FePt3 (#123) | DFT (PBEsol) (remark: not the ground state; doubtful) | magnetocrystalline anisotropy energy (positive for an easy axis): 0.828 meV/atom | magnetocrystalline anisotropy energy density (positive for an easy axis): 9.348 MJ/m³ [experiment: FePt3 (chemically disordered, Fm-3m): magnetic anisotropy constant 0.006 MJ/m³ (film, uniaxial Ku, disordered by ion irradiation)]
CaCrRh2 (P4/mmm), at 3 GPa | DFT (LDA) (remark: doubtful) | magnetocrystalline anisotropy energy (positive for an easy axis): -0.033 meV/atom | magnetocrystalline anisotropy energy density (positive for an easy axis): -0.355 MJ/m³ | mL (most magnetic element): 0.020 μ_B
Mn2CoZnC (P4/mmm) | DFT (LDA) (remark: doubtful) | magnetocrystalline anisotropy energy (positive for an easy axis): 0.227 meV/atom | magnetocrystalline anisotropy energy density (positive for an easy axis): 3.570 MJ/m³ | mL (most magnetic element): 0.068 μ_B
MnAlPb (#129), in the unit cell of MnAlGe | DFT (PBEsol) (remark: doubtful) | magnetocrystalline anisotropy energy (positive for an easy axis): 0.194 meV/atom | magnetocrystalline anisotropy energy density (positive for an easy axis): 2.166 MJ/m³
Co2PtPd (#47) | DFT (PBEsol) (remark: doubtful) | magnetocrystalline anisotropy energy (positive for an easy axis): 0.428 meV/atom | magnetocrystalline anisotropy energy density (positive for an easy axis): 5.360 MJ/m³
Co3Pt2 (P-3m1), on the lattice of Co3Ni2 | DFT (PBEsol) (remark: doubtful) | magnetocrystalline anisotropy energy (positive for an easy axis): 0.062 meV/atom | magnetocrystalline anisotropy energy density (positive for an easy axis): 0.954 MJ/m³
FeCu2Ga (#123), in the unit cell of FeNi2Ga | DFT (LDA) (remark: doubtful) | magnetocrystalline anisotropy energy (positive for an easy axis): -0.059 meV/atom | magnetocrystalline anisotropy energy density (positive for an easy axis): -0.862 MJ/m³
Ni3Pt (#194), in the unit cell of Ni3Fe | DFT (LDA) (remark: doubtful) | magnetocrystalline anisotropy energy (positive for an easy axis): 0.074 meV/atom | magnetocrystalline anisotropy energy density (positive for an easy axis): 1.158 MJ/m³
MnPt5Sb (#123), in the unit cell of MnCu5Sb | DFT (LDA) (remark: doubtful) | magnetocrystalline anisotropy energy (positive for an easy axis): 0.181 meV/atom | magnetocrystalline anisotropy energy density (positive for an easy axis): 2.134 MJ/m³
CrPt6In (#123) | DFT (PBEsol) (remark: doubtful) | magnetocrystalline anisotropy energy (positive for an easy axis): -0.017 meV/atom | magnetocrystalline anisotropy energy density (positive for an easy axis): -0.185 MJ/m³
MnPt3 (#123) | WC (remark: not the ground state; doubtful) | magnetocrystalline anisotropy energy (positive for an easy axis): 0.675 meV/atom | magnetocrystalline anisotropy energy density (positive for an easy axis): 7.372 MJ/m³
ScFeC2 (#38), (001)-plane biaxial strain: -0.8% | DFT (LDA) (remark: doubtful: differences from other cells or methods may come from unequal k-meshes, smearings or other settings) | magnetocrystalline anisotropy energy (positive for an easy axis): -0.003 meV/atom | magnetocrystalline anisotropy energy density (positive for an easy axis): -0.044 MJ/m³